Simulation summary

Calculations on Al-doped rutile TiO2 with 2 Al replacing Ti and 1 O vacancy per 16 formula units (lowest arrangement found, (101) film at +2% biaxial strain, space group P1) with r²SCAN+rVV10 (remark: not checked against measurements; the rutile cell can't hold a distortion that may lower it; for one orientation of the dopants) yield a strain energy E_strain relative to the zero-stress cell of 25.3 meV per formula unit and an average in-plane normal stress (positive in tension) of 6.2 GPa. With CCSD(T)//ωB97X-D3(BJ), we obtain for the gas-phase ion-pair formation e⁻ + Se(NEtMe)(OH) → Se(NEtMe)⁺ + OH⁻ + e⁻ (remark: not checked against measurements) a thermodynamic threshold (T = 0 K) of 8.33 eV. Calculations on a freestanding 1.14-nm-thick (112)-oriented thin film of Al3Ti intermetallic (space group I4/mmm) (D022 structure, 5 atomic layers) with RPBE on rescaled r²SCAN geometries (remark: not checked against measurements) yield an energy ΔE above the bulk crystalline phase (T = 0 K) of 0.243 eV atom⁻¹ and an effective surface energy γ_eff at 0 K (excess energy per nominal area) of 1.38 J m⁻². With RPBE//rev-vdW-DF2, we obtain for the elementary step SiClI* + * → SiCl* + I* on Mo3Si(110) with Si termination (remark: not checked against measurements) a reaction energy with each species adsorbed separately of -0.18 eV. Calculations on Sn solute at the Σ17 (530)[001] symmetrical tilt GB in bcc Mo (one solute atom per 0.87 nm²) with PBEsol (remark: only its sign in r2SCAN was checked against measurements) yield a ΔW_sep per solute atom (Rice-Wang), as-cleaved solute site, negative for embrittlement of -1.39 eV. With HSE06 on r²SCAN+rVV10 geometries, we obtain for tetragonal (P42/nmc) Hf0.5Zr0.5O2 with Be on 9.38% of the cation sites and compensating vacancies on 4.69% of the O sites (stress-free, one quasi-random Zr15Hf14Be3O61 cell) (remark: not checked against measurements) an E_HOMO − E_HOMO(polar Pca2_1 phase), anion-aligned of 0.08 eV and a conduction band minimum relative to that of the polar Pca21 phase (aligned at the anions) of 0.03 eV. With LDA on r²SCAN+rVV10 geometries, we obtain for a substrate-free HfO2 film 6 cation layers thick, cut parallel to the (-111) plane of the monoclinic P21/c crystal (2×1 cell, bare, doped with 1 Si for Hf per 87 Å² cell, dopants in the second cation layer) (remark: the same calculation in r2SCAN+rVV10 missed its lab check) a segregation energy relative to the film center (negative = favorable) of -0.323 eV per Si. With PBEsol on HSE06 geometries, we obtain for interstitial Ag in alpha-quartz SiO2 (space group P3221) (charge +2, spin 1/2, about C2 symmetry, nucleus: Si with 4 O at 1.57 to 1.69 Å, 2.88 Å from the atom with the most spin, mean of 2 alike) a site spin magnetisation (Voronoi-cell integration) of -0.002 electrons. Calculations on a Ga atom (neighbours O at 1.81, 1.82, 1.85 and 1.91 Å; nearest metal Zn at 3.08 Å; 3.66 Å from the defect) at an O vacancy (charge +1; the missing O was bonded to 1 Ga and 2 Zn; nearest metals Zn at 1.5 Å, Ga at 2.0 Å, Zn at 2.8 Å, Ga at 3.0 Å and Zn at 3.1 Å) in amorphous gallium-zinc oxide (2:1 Ga:Zn) with LAK on r²SCAN geometries (remark: not checked against measurements; a learned potential made the glass; the isotropic part lacks core polarization; this form is never the stable one in HSE06) yield a Fermi contact term of the ⁶⁹Ga nucleus of 42.3 MHz, a smallest-magnitude principal value of the ⁶⁹Ga hyperfine tensor of 39.7 MHz, a principal ⁶⁹Ga hyperfine coupling constant of intermediate magnitude of 40.1 MHz and a ⁶⁹Ga hyperfine principal value (largest in magnitude) of 47.1 MHz. Calculations on sodium palladium hydride (NaPd3H2) (space group Cmmm) (r2SCAN structure, axes c < a < b) with HSE06 + Boltzmann transport with a constant mean free path (remark: the same calculation in r2SCAN missed its lab check; the mean Hall coefficient's sign depends on the scattering that is assumed; so anisotropic that a polycrystal's value can lie far from the mean) yield a low-field Hall coefficient R0 for H ∥ a at T = 295 K of 0.063 ×10⁻¹⁰ m³/C, an ordinary low-field Hall coefficient RH for B ∥ b at 295 K (negative for electrons) of 0.585 ×10⁻¹⁰ m³/C, a low-field ordinary RH (295 K, H ∥ c) of -0.598 ×10⁻¹⁰ m³/C and a direction-averaged initial slope dρ_H/dB of the ordinary Hall resistivity at 295 K (negative if electron-like) of 0.016 ×10⁻¹⁰ m³/C. With PBEsol (partly with r²SCAN force constants) + T-matrix and Boltzmann transport, we obtain for tungsten replacing boron in cubic BP (charge -1, no free-carrier scattering, 1e20 defects/cm³) (remark: the same calculation in r2SCAN missed its lab check on dopants that give free carriers; from a small supercell, whose images affect the defect strongly) a lattice thermal conductivity κL at 300 K for a boundary mean free path of 20 nm of 24.4 W/m-K, a lattice thermal conductivity κL at 300 K for a boundary mean free path of 100 nm of 50.2 W/m-K and a lattice thermal conductivity κL at 300 K for a boundary mean free path of 1000 nm of 74.7 W/m-K. With rev-vdW-DF2, we obtain for the reaction cyclo[CCCH2CH2CCCH2CH]* + O* → cyclo[CCCH2CH2CCCHCH]* + OH* on Ru(0001) (remark: not checked against measurements) a reaction energy with each species adsorbed separately of 0.45 eV. With PBEsol, we obtain for copper replacing gallium in wurtzite GaN (charge -1, 1 unpaired electron) (remark: sensitive to a small gap between the defect's levels) a smallest eigenvalue of the on-site force-constant matrix of Cu of 4.6 eV/Å², a Cu self-force constant in the principal direction of intermediate stiffness of 8.3 eV/Å² and a largest eigenvalue of the on-site force-constant matrix of Cu of 10.5 eV/Å². Calculations on the reaction Cl* + H* → HCl(g) (recombinative desorption; both atoms leave one Ge atom) with both atoms from the first of two neighbouring top atoms that aren't dimerised (GeH-Cl and GeH-H) on otherwise H-terminated Ge(001)-2×1 with −1.5% in-plane strain (2.48 nm² cell) with r²SCAN+rVV10 (remark: not checked against measurements) yield an energy of reaction to the separated products of 1.46 eV, a reaction energy with products still adsorbed of 1.25 eV and an E_des (product) of 0.21 eV. Calculations on the (111) face of copper with one sulfur atom incorporated substitutionally in its first atomic layer with BEEF-vdW on rescaled rev-vdW-DF2 geometries (remark: the same calculation in rev-vdW-DF2 missed its lab check on pure metals) yield a ΔE for host + H2S(g) → host with S replacing one Cu + H2(g) + Cu(s) of -0.46 eV and a segregation energy E_seg with respect to the same type of site at a depth of 4.1 Å (negative if this site is favoured) of -1.21 eV. Calculations on an O atom (bonded to 2 Ga and 1 Zn; 3.98 Å from the defect) at an O vacancy holding one H (charge +1; as H on metal; the missing O was bonded to 3 Ga; nearest metals Ga at 1.8 Å, Ga at 2.0 Å, Ga at 2.1 Å, Ga at 2.8 Å and Ga at 3.4 Å) in amorphous mixed oxide of indium, gallium and zinc in the atomic proportions 1:4:1 with r²SCAN (remark: not checked against measurements; a learned potential made the glass; without the cell's charged background, about 0.2 eV higher per unit of positive charge; with the core hole its sign may differ) yield an initial-state contribution to the O 1s binding energy shift from the average over O atoms in the defect-free film of -0.04 eV and an O 1s binding energy shift in the initial-state approximation, relative to the same atom without the defect of -0.01 eV. With rev-vdW-DF2, we obtain for an adatom of H on free-standing monolayer WS2 (2H) under 4% biaxial tension (remark: depends on the cell's size; the same atoms are lower as another defect; such values missed their lab check) a (0/-) defect level above the top of the valence band of 1.45 eV, a (0/-) defect level below the bottom of the conduction band of -0.44 eV and a CTL (0/-1) w.r.t. vacuum of -4.29 eV. With r²SCAN, we obtain for an O atom (bonded to 4 In; 3.24 Å from the defect) at an O vacancy holding one H (charge -1; as H on metal; the missing O was bonded to 3 In; nearest metals In at 2.0 Å, In at 2.0 Å, In at 2.2 Å, In at 3.3 Å and In at 3.8 Å) in amorphous indium-zinc oxide (2:1 In:Zn) (remark: such values missed their lab check; a learned potential made the glass; the structure isn't a minimum in HSE06; it may ionize in a larger cell; metals trap two of the electrons, and in HSE06 such forms are almost never as stable as charge +1; includes a lasting rearrangement of the glass) an oxygen-17 quadrupolar coupling C_Q of 2.30 MHz and an EFG tensor asymmetry of 0.73. Calculations on the dissociation step C2H5(ad) → CH3(ad) + CH2(ad) on β-Mo2N(001) with mixed Mo/N termination with harmonic transition-state theory on r²SCAN+rVV10//rev-vdW-DF2 (remark: the same calculation in rev-vdW-DF2 missed its lab check on barriers) yield a log10(k1/s⁻¹), forward step, T = 200 °C of 1.0, a log10(k1/s⁻¹), forward step, T = 300 °C of 3.2, a log10(k1/s⁻¹), forward step, T = 400 °C of 4.7 and a 300 °C reverse rate constant per site at unit coverages, log10(k/s⁻¹) of 0.5. With HSE06, we obtain for a V_Ga–H complex near the a-SiO2/a-InGaZnO4 interface (2.6 Å into the amorphous InGaZnO4 from interface 1) (remark: one site in one model; includes a wider rearrangement of the stack; not checked against measurements) a passivation energy with respect to molecular H2 for EF at midgap of amorphous InGaZnO4 (exothermic < 0) of -2.63 eV. Calculations on the reaction Sc* + F* + Ga(NMe2)3(g) → Sc(NMe2)* + GaF(NMe2)2(g) at a top Sc atom (originally bonded to 5 F) on ScF3(100) slab at its fivefold-coordinated site (1.62 nm² cell) with ωB97M-V//r²SCAN+rVV10 (remark: not checked against measurements; a state may be metastable) yield a reaction energy for uptake of the ligand of 0.35 eV. Calculations on the reaction SiH2Cl2* → SiH2Cl* + Cl* on Si-terminated C54-TiSi2(111) precovered with 8.8 Br per nm² (1.36 nm² cell) with rev-vdW-DF2 (remark: this method missed its lab check on clean surfaces' barriers; the surface itself rearranges; an adsorbed state may be short-lived; the layer has a lower arrangement that the search missed; counts from the reactant's rearranged layer; the top may be too high, as its layer is in a higher form than the reactant's; the search may have missed a lower arrangement of the layer; may include a further rebuilding of the surface; the layer is metastable; only an estimate, as no saddle converged) yield a reverse activation energy relative to the separately adsorbed products of 2.22 eV. Calculations on polar orthorhombic HfO2 whose cation sites are 3.12% La and 3.12% Gd, with 1.56% of the O sites vacant to compensate (stress-free, one quasi-random Hf30LaGdO63 cell, lowest unconstrained path found for polarization reversal in 32 formula units) with LDA (remark: not checked against measurements) yield a polarisation switching barrier of 44.7 meV per formula unit. Calculations on an In vacancy near the interface of amorphous Al2O3 on amorphous In3GaZn2O8 (2.3 Å into the amorphous In3GaZn2O8 from interface 1) with r²SCAN (remark: one site in one model; shallow levels aren't counted; the defect moves or rebonds away from this site; includes a wider rearrangement of the stack) yield a q(EF = E_VBM), a-In3GaZn2O8 of 2 e and a defect charge state with the Fermi level at the conduction band edge of amorphous In3GaZn2O8 of -3 e.